Calculated properties

PBEsol predicts that Y<sub>2</sub>SiGeO<sub>7</sub> in #8 (-2% uniaxial strain along [010]) has a strain energy of 1.589 meV/atom and a uniaxial stress (+ tensile, − compressive) of -1.715 GPa.
PBEsol gives SnGe<sub>2</sub>SiO<sub>8</sub> in #12 (-0.5% uniaxial strain along [001]) a longest O–X distance (X = first-shell neighbor) of 2.037 Å and a ⟨ε<sub>⊥</sub>⟩ of 0.175 %.
PET-OMat-S (machine-learned potential) gives Sc<sub>2</sub>YAlN<sub>4</sub> in #8 an E<sub>f</sub> of -1.6 eV atom⁻¹.
PET-OMAD-S+D3(BJ) (machine-learned potential) gives SnSiS4 in P2/m a lowest optical-branch frequency at the BZ center (negative for an imaginary mode) of 116.5 cm⁻¹.
revTPSS predicts that MgHg<sub>2</sub>Zn<sub>2</sub>S<sub>5</sub> in #44 has an E<sub>f</sub> of -0.6 eV atom⁻¹.
PET-MAD-S 1.6 (machine-learned potential) predicts that CsRbSnF<sub>6</sub> in #156 (+2% biaxial strain in the (10-10) plane, other dimensions held) has a strain energy of 2.479 meV/atom and a mean biaxial stress (tension positive) of 1.038 GPa.
MACE-MPA-0 (machine-learned potential) gives NbZr<sub>2</sub>Ta<sub>5</sub>Si<sub>4</sub> in #35 a Voigt–Reuss–Hill shear modulus of 101.3 GPa, a Young's modulus (Voigt–Reuss–Hill average) of 259.8 GPa, a ν<sub>H</sub> of 0.282, a longitudinal wave speed c<sub>L</sub> in a polycrystal of 5.616 km s⁻¹, a transverse elastic wave velocity in the polycrystal of 3.093 km s⁻¹ and a Debye temperature from elastic wave velocities of 400.0 K.
LDA predicts that CrMnV<sub>2</sub>O<sub>8</sub> in #12 (+1% biaxial strain in the (001) plane) has a unit-cell parameter a of 8.143 Å, a b-axis lattice constant of 5.562 Å, a lattice parameter c of 5.936 Å, a calculated density of 4.162 g cm⁻³, a mean nearest-neighbour (NN) spacing of 1.740 Å and a distance from chromium to the closest atom in its first coordination shell of 1.891 Å.
PET-OMat-S (machine-learned potential) gives WCrB<sub>8</sub> in #12 a Voigt–Reuss–Hill shear modulus of 219.0 GPa and a Young's modulus (Voigt–Reuss–Hill average) of 514.4 GPa.
LDA gives PtNi<sub>2</sub> in #164 a density of states within about 0.2 eV of the Fermi energy of 1.655 states/eV per atom, a Fermi velocity averaged over the Fermi surface of 2.784 10⁵ m/s, a spin polarization ratio near the Fermi energy of -71.66 % and a max. atomic spin moment m<sub>s</sub> of 0.707 μB.
PBEsol predicts that Ga3SbAs2 in P3m1 has an average volume per atom of 25 Å³ per atom.
PBEsol gives LiCu<sub>4</sub>BiO<sub>4</sub> in #5 an E<sub>f</sub> of -0.9 eV atom⁻¹.